Simulation summary

Within r2SCAN, Be on Ti's site in TiAlN2 (I41/amd) (an ordered alloy) is found to have a Be Bader charge of 1.75 e, a Be magnetic moment of 0 μB, an Ω_rel of -3.5 Å3 and a d_min(Be-N) of 1.81 Å.